Simulation summary

Crystal & Symmetry & Case & Functional & Result & measured \\
\hline
AuPS2 & Cm & +0.8% uniaxial strain along [001] & rVV10 & lowest optical phonon at the zone centre (negative if imaginary) 84.03 cm⁻¹ & - \\
Sn2AgMgSr & I-4m2 & -1.5% uniaxial strain along [001] & SevenNet-l3i5 (machine-learned potential) & lowest optical phonon at the zone centre (negative if imaginary) 11.43 cm⁻¹ & - \\
Co2MoW & Cmmm & - & PBEsol & bulk modulus 295 GPa & - \\
ZrCu2SeS2 & Cm & - & PET-OMAD-S+D3(BJ) (machine-learned potential) & shear modulus (Hill average) 27.43 GPa; Young's modulus (Hill average) 72.39 GPa; highest zone-centre vibration of the computed cell 361.3 cm⁻¹; energy of mixing from Cu2ZrS3 and Cu2ZrSe3 in the C2/m structure 3.129 meV/atom; Poisson's ratio (Hill average) 0.320; longitudinal speed of sound in a polycrystal 4.289 km/s & - \\
BN & P-6m2 & at 3 GPa & r²SCAN+rVV10 & change in volume -5.645 % & - \\
SrPtSi3 & I4mm & - & HSE06 & volume 18.4 Å³/atom & - \\
cuprite Cu2O & - & +1% biaxial strain in the (110) plane & PBE0 & theoretical band gap 2.78 eV & unstrained Cu2O (Pn-3m): band gap 2.1 eV (direct) \\
HfTi2Ag2NiAl3 & Amm2 & - & PBEsol & volume 16.0 Å³/atom & - \\